Calculated properties

Q: What does DFT (LDA) give for GeSb$_2$SeTe$_3$ (Imm2)?
A: The E$_f$ is -0.02 eV atom⁻¹.

Task: estimate the DFT-PBEsol result for potassium plumbate (Cmcm).
Answer: E$_f$ -1.27 eV atom⁻¹